DFT results

Calculations on a Zn$_\text{Sn}$-Nb$_\text{Sn}$ pair in rutile tin(IV) oxide (charge +1, spin 1, about C1 symmetry, nucleus: Sn with 6 O at 2.02 to 2.20 Å, 4.93 Å from the atom with the most spin) with HSE06 (remark: the isotropic part lacks core polarization) yield a principal ¹¹⁹Sn hyperfine value (smallest in size) of 63.5 MHz, a principal ¹¹⁹Sn hyperfine value (middle in size) of 66.3 MHz and a principal ¹¹⁹Sn hyperfine value (largest in size) of 74.0 MHz.